InAuMg<sub>4</sub> (space group Pmmm) | r2SCAN | absorption cross section per particle volume (C<sub>abs</sub>/V) for a small sphere immersed in water, 400 to 700 nm: 12 μm²/μm³ | absorption cross section per particle volume (C<sub>abs</sub>/V) for a small sphere immersed in water, 700 to 1350 nm: 5.0 μm²/μm³
AuPtPd<sub>2</sub>Mg<sub>4</sub> (space group R-3m) | r2SCAN | absorption cross section per particle volume (C<sub>abs</sub>/V) for a small sphere immersed in water, 400 to 700 nm: 26 μm²/μm³ | absorption cross section per particle volume (C<sub>abs</sub>/V) for a small sphere immersed in water, 700 to 1350 nm: 1.8 μm²/μm³
ZnPtGe (space group P4/nmm) | r2SCAN | absorption cross section per particle volume (C<sub>abs</sub>/V) for a small sphere immersed in water, 400 to 700 nm: 16 μm²/μm³ | absorption cross section per particle volume (C<sub>abs</sub>/V) for a small sphere immersed in water, 700 to 1350 nm: 4.4 μm²/μm³
ScY<sub>2</sub>Ca<sub>3</sub>Se<sub>6</sub> (space group C2/m) | r2SCAN | absorption cross section per particle volume (C<sub>abs</sub>/V) for a small sphere immersed in water, 400 to 700 nm: 11 μm²/μm³ | absorption cross section per particle volume (C<sub>abs</sub>/V) for a small sphere immersed in water, 700 to 1350 nm: 30 μm²/μm³
RhRuLa<sub>2</sub>B<sub>2</sub>N<sub>2</sub> (space group P-4m2) | r2SCAN | absorption cross section per particle volume (C<sub>abs</sub>/V) for a small sphere immersed in water, 400 to 700 nm: 19 μm²/μm³ | absorption cross section per particle volume (C<sub>abs</sub>/V) for a small sphere immersed in water, 700 to 1350 nm: 7.8 μm²/μm³
Cu<sub>5</sub>PtPd<sub>6</sub> (space group Cmmm) | r2SCAN | absorption cross section per particle volume (C<sub>abs</sub>/V) for a small sphere immersed in water, 400 to 700 nm: 19 μm²/μm³ | absorption cross section per particle volume (C<sub>abs</sub>/V) for a small sphere immersed in water, 700 to 1350 nm: 3.8 μm²/μm³
AlPtSc<sub>2</sub> (space group Pmm2) | r2SCAN | absorption cross section per particle volume (C<sub>abs</sub>/V) for a small sphere immersed in water, 400 to 700 nm: 17 μm²/μm³ | absorption cross section per particle volume (C<sub>abs</sub>/V) for a small sphere immersed in water, 700 to 1350 nm: 6.9 μm²/μm³
CuRh<sub>2</sub>MgY<sub>4</sub> (space group P4/mmm) | r2SCAN | absorption cross section per particle volume (C<sub>abs</sub>/V) for a small sphere immersed in water, 400 to 700 nm: 21 μm²/μm³ | absorption cross section per particle volume (C<sub>abs</sub>/V) for a small sphere immersed in water, 700 to 1350 nm: 9.7 μm²/μm³
Al<sub>9</sub>Pd<sub>2</sub>Ba<sub>3</sub> (space group Immm) | r2SCAN | absorption cross section per particle volume (C<sub>abs</sub>/V) for a small sphere immersed in water, 400 to 700 nm: 16 μm²/μm³ | absorption cross section per particle volume (C<sub>abs</sub>/V) for a small sphere immersed in water, 700 to 1350 nm: 5.6 μm²/μm³
Al<sub>2</sub>PtPdNi<sub>2</sub>Ti<sub>2</sub> (space group P-4m2) | r2SCAN | absorption cross section per particle volume (C<sub>abs</sub>/V) for a small sphere immersed in water, 400 to 700 nm: 12 μm²/μm³ | absorption cross section per particle volume (C<sub>abs</sub>/V) for a small sphere immersed in water, 700 to 1350 nm: 7.5 μm²/μm³
Pd5ZnSb (space group P4/mmm) | r2SCAN | absorption cross section per particle volume (C<sub>abs</sub>/V) for a small sphere immersed in water, 400 to 700 nm: 17 μm²/μm³ | absorption cross section per particle volume (C<sub>abs</sub>/V) for a small sphere immersed in water, 700 to 1350 nm: 4.0 μm²/μm³
LaMg4Ni (space group Pmma) | r2SCAN | absorption cross section per particle volume (C<sub>abs</sub>/V) for a small sphere immersed in water, 400 to 700 nm: 20 μm²/μm³ | absorption cross section per particle volume (C<sub>abs</sub>/V) for a small sphere immersed in water, 700 to 1350 nm: 4.9 μm²/μm³
Sn<sub>3</sub>Pd<sub>12</sub>Zr (space group P4/mmm) | r2SCAN | absorption cross section per particle volume (C<sub>abs</sub>/V) for a small sphere immersed in water, 400 to 700 nm: 13 μm²/μm³ | absorption cross section per particle volume (C<sub>abs</sub>/V) for a small sphere immersed in water, 700 to 1350 nm: 2.9 μm²/μm³
ZnZrCa (space group I4/mmm) | r2SCAN | absorption cross section per particle volume (C<sub>abs</sub>/V) for a small sphere immersed in water, 400 to 700 nm: 25 μm²/μm³ | absorption cross section per particle volume (C<sub>abs</sub>/V) for a small sphere immersed in water, 700 to 1350 nm: 4.7 μm²/μm³
Ga<sub>2</sub>RuCoY (space group I-4m2) | r2SCAN | absorption cross section per particle volume (C<sub>abs</sub>/V) for a small sphere immersed in water, 400 to 700 nm: 19 μm²/μm³ | absorption cross section per particle volume (C<sub>abs</sub>/V) for a small sphere immersed in water, 700 to 1350 nm: 5.9 μm²/μm³
Y3Au2Al7 (space group Cmmm) | r2SCAN | absorption cross section per particle volume (C<sub>abs</sub>/V) for a small sphere immersed in water, 400 to 700 nm: 16 μm²/μm³ | absorption cross section per particle volume (C<sub>abs</sub>/V) for a small sphere immersed in water, 700 to 1350 nm: 6.0 μm²/μm³
Ag<sub>3</sub>Pt (space group P4/mmm) | r2SCAN | absorption cross section per particle volume (C<sub>abs</sub>/V) for a small sphere immersed in water, 400 to 700 nm: 24 μm²/μm³ | absorption cross section per particle volume (C<sub>abs</sub>/V) for a small sphere immersed in water, 700 to 1350 nm: 4.2 μm²/μm³
Pd<sub>3</sub>Sr<sub>2</sub>Ge<sub>2</sub> (space group C2/m) | r2SCAN | absorption cross section per particle volume (C<sub>abs</sub>/V) for a small sphere immersed in water, 400 to 700 nm: 20 μm²/μm³ | absorption cross section per particle volume (C<sub>abs</sub>/V) for a small sphere immersed in water, 700 to 1350 nm: 5.4 μm²/μm³
Ga<sub>4</sub>RhRu<sub>2</sub>Y (space group R-3m) | r2SCAN | absorption cross section per particle volume (C<sub>abs</sub>/V) for a small sphere immersed in water, 400 to 700 nm: 16 μm²/μm³ | absorption cross section per particle volume (C<sub>abs</sub>/V) for a small sphere immersed in water, 700 to 1350 nm: 5.1 μm²/μm³
RhCoFe<sub>6</sub> (space group Cmmm) | r2SCAN | absorption cross section per particle volume (C<sub>abs</sub>/V) for a small sphere immersed in water, 400 to 700 nm: 13 μm²/μm³ | absorption cross section per particle volume (C<sub>abs</sub>/V) for a small sphere immersed in water, 700 to 1350 nm: 5.5 μm²/μm³
ZnCu<sub>6</sub>Y<sub>2</sub> (space group P-3m1) | r2SCAN | absorption cross section per particle volume (C<sub>abs</sub>/V) for a small sphere immersed in water, 400 to 700 nm: 25 μm²/μm³ | absorption cross section per particle volume (C<sub>abs</sub>/V) for a small sphere immersed in water, 700 to 1350 nm: 3.4 μm²/μm³
Pd4AgSe (space group P21/m) | r2SCAN | absorption cross section per particle volume (C<sub>abs</sub>/V) for a small sphere immersed in water, 400 to 700 nm: 18 μm²/μm³ | absorption cross section per particle volume (C<sub>abs</sub>/V) for a small sphere immersed in water, 700 to 1350 nm: 4.8 μm²/μm³
AlTaZrC (space group P-6m2) | r2SCAN | absorption cross section per particle volume (C<sub>abs</sub>/V) for a small sphere immersed in water, 400 to 700 nm: 14 μm²/μm³ | absorption cross section per particle volume (C<sub>abs</sub>/V) for a small sphere immersed in water, 700 to 1350 nm: 5.6 μm²/μm³
Ru<sub>3</sub>Mn<sub>5</sub> (space group Pmmm) | r2SCAN | absorption cross section per particle volume (C<sub>abs</sub>/V) for a small sphere immersed in water, 400 to 700 nm: 11 μm²/μm³ | absorption cross section per particle volume (C<sub>abs</sub>/V) for a small sphere immersed in water, 700 to 1350 nm: 4.7 μm²/μm³